compound  symmetry  functional  result
Ac3Ga5SnO14  P321  r2SCAN meta-GGA  occupation n_4s per Ga atom 0.5; occupied Ga 4s band centre relative to the VBM -4.97 eV; occupation n_4p per Ga atom 0.8; occupied Ga 4p band centre relative to the VBM -2.79 eV; occupation n_6d per Ac atom 1.0; occupied Ac 6d band centre relative to the VBM -2.12 eV
ScMgB₄ (scandium magnesium boride)  P6/mmm, No. 191  r2SCAN meta-GGA  occupation n_3d per Sc atom 1.8; occupied Sc 3d band center relative to the Fermi level -2.93 eV; occupation n_2p per B atom 2.7; occupied B 2p band center relative to the Fermi level -3.68 eV
Y-Ni-Ga compound Y₁₂Ni₅Ga  Immm, No. 71  r2SCAN meta-GGA  occupation n_4p per Ga atom 2.7; occupied Ga 4p band center relative to the Fermi level -1.47 eV
AlCrWO₆ (aluminum chromium tungsten oxide)  P3̄1c, No. 163  r²SCAN+U  occupation n_3p per Al atom 0.6; occupied Al 3p band centre relative to the VBM -4.68 eV; occupation n_3d per Cr atom 4.0; occupied Cr 3d band centre relative to the VBM -2.11 eV; occupation n_5d per W atom 2.9; occupied W 5d band centre relative to the VBM -4.97 eV
Fe2Pd3Cu3  Immm  r2SCAN meta-GGA  occupation n_3d per Fe atom 6.6; occupied Fe 3d band center relative to the Fermi level -3.18 eV; occupation n_4d per Pd atom 9.4; occupied Pd 4d band center relative to the Fermi level -3.19 eV; occupation n_3d per Cu atom 9.8; occupied Cu 3d band center relative to the Fermi level -2.67 eV
YAlGe₂ (yttrium aluminum germanide)  I4/mmm, No. 139  r2SCAN meta-GGA  occupation n_4d per Y atom 2.2; occupied Y 4d band center relative to the Fermi level -2.79 eV; occupation n_3p per Al atom 2.0; occupied Al 3p band center relative to the Fermi level -5.59 eV; occupation n_4s per Ge atom 1.4; occupied Ge 4s band center relative to the Fermi level -8.44 eV
Y-Co-Sn compound YCo₆Sn₆  P6/mmm, No. 191  r2SCAN meta-GGA  occupation n_5p per Sn atom 2.9; occupied Sn 5p band center relative to the Fermi level -3.88 eV
Ni₃BAs  C2/m, No. 12  r2SCAN meta-GGA  occupation n_4p per As atom 3.6; occupied As 4p band center relative to the Fermi level -5.04 eV
Zr-Pd-Ga compound Zr₂PdGa₈  P4/mmm, No. 123  r2SCAN meta-GGA  occupation n_4p per Ga atom 2.0; occupied Ga 4p band center relative to the Fermi level -4.22 eV
MnTaMoO6  P42nm  r²SCAN+U  occupation n_2p per O atom 4.9; occupied O 2p band centre relative to the VBM -4.16 eV
MnNb₄Te₈ (manganese niobium telluride)  P6₃/mmc, No. 194  r²SCAN+rVV10  occupation n_3d per Mn atom 5.5; occupied Mn 3d band center relative to the Fermi level -3.52 eV; occupation n_4d per Nb atom 4.4; occupied Nb 4d band center relative to the Fermi level -2.25 eV; occupation n_5s per Te atom 1.8; occupied Te 5s band center relative to the Fermi level -11.47 eV
NiCdGe₂O₆  C2/c, No. 15  r²SCAN+U  occupation n_4p per Ge atom 1.0; occupied Ge 4p band centre relative to the VBM -4.68 eV; occupation n_2p per O atom 5.1; occupied O 2p band centre relative to the VBM -3.00 eV
Ni-Ru-Pt compound Ni₃RuPt₁₂  P4/mmm, No. 123  r2SCAN meta-GGA  occupation n_3d per Ni atom 8.7; occupied Ni 3d band center relative to the Fermi level -2.00 eV; occupation n_4d per Ru atom 7.1; occupied Ru 4d band center relative to the Fermi level -2.99 eV; occupation n_5d per Pt atom 8.9; occupied Pt 5d band center relative to the Fermi level -3.65 eV
RaLi₄B₂N₄  C2/c, No. 15  r2SCAN meta-GGA  occupation n_2p per B atom 1.6; occupied B 2p band centre relative to the VBM -3.23 eV; occupation n_2p per N atom 4.5; occupied N 2p band centre relative to the VBM -2.40 eV
Ni-Pt compound NiPt  P4/nmm, No. 129  r2SCAN meta-GGA  occupation n_3d per Ni atom 8.8; occupied Ni 3d band center relative to the Fermi level -2.04 eV; occupation n_5d per Pt atom 9.0; occupied Pt 5d band center relative to the Fermi level -3.44 eV
BaGa2GeS6  C2/c  r²SCAN+rVV10  occupation n_5p per Ba atom 6.0; occupied Ba 5p band centre relative to the VBM -12.01 eV; occupation n_4s per Ga atom 0.9; occupied Ga 4s band centre relative to the VBM -7.70 eV; occupation n_4p per Ga atom 1.7; occupation n_4s per Ge atom 1.2